First-principles data

[r²SCAN+rVV10 with HSE06 band edges] hexagonal Re (10-10)/tetragonal InGaP₂ (001) [zincblende (100)] interface (remark: this method failed a lab check: a barrier's change between two metals on one substrate): electron Schottky barrier = 0.75 eV, hole Schottky barrier = 1.03 eV
[r²SCAN with hybrid band edges] amorphous Ga0.8Al0.2O1.09N0.27 on 4H-SiC (remark: a learned potential made the glass): valence band discontinuity (barrier for holes) = 2.001 eV